| Crystal | Symmetry | Theory | Energy of mixing from InAl2S3 and InAl2Se3 in the C2/m structure [meV/atom] |
|---|---|---|---|
| monoclinic In2Al4Se3S3 | No. 8 | r²SCAN+rVV10 | -5.424 |